First-principles data

At the HSEsol level, orthorhombic Cs2HgBr (Cmcm) shows a D(E) averaged from about 0.4 eV below to about 0.4 eV above EF of 0.379 states/eV per atom.